Simulation summary

a-Al2O3 with a surface OH coverage of 7.2 per nm², reaction O-H* + SiH3(nBu) → O-SiH2(nBu)* + H2 (SiH3(nBu) = butylsilane), lateral cell area 1.11 nm², under 10 Pa of gas; transition-state theory on HSE06-D3(BJ)//r2SCAN+rVV10 (remark: r2SCAN+rVV10 missed its lab check on sticking probabilities; a higher saddle may lie on the way; includes a surface proton's move; one patch of a glass that a learned potential made; the slab has a lower form); Arrhenius activation energy for reaction from the adsorbed state (250 °C): 0.78 eV; common logarithm of the forward reaction rate coefficient (per second, from the adsorbed state) at 250 °C: 3.5
a-Si3N4 surface bearing 4.3 NH2 groups and 4.3 NH groups per nm², reaction N-H* + HfCl4 → N-HfCl3* + HCl at a full inhibitor layer of benzenethiol (bound by PhSH + NH2* → C6H5S* + NH3; 3.4 per nm²), less one molecule per cell,, lateral cell area 1.16 nm², under 10 Pa of gas; transition-state theory on optB88-vdW//r2SCAN+rVV10 (remark: not checked against measurements; its edge-sharing tetrahedra may be unusually reactive; one patch of a glass that a learned potential made; the slab has a lower form; with estimated vibrations); Arrhenius activation energy for reaction from the adsorbed state (250 °C): 1.53 eV; common logarithm of the forward reaction rate coefficient (per second, from the adsorbed state) at 250 °C: -1.7; log10(k_rev/s⁻¹) at 250 °C: 6.9; activation energy from the local Arrhenius slope for gaseous product desorption at 250 °C: 0.43 eV; log10[k_des(product) (s⁻¹)] at 250 °C: 11.7; log10 of the reaction probability per surface collision at 250 °C: -7.1